Mg2SSe [P3m1], +2% uniaxial strain along [0001] by GW (G0W0 from PBE) -> calculated minimum direct energy gap 4.301 eV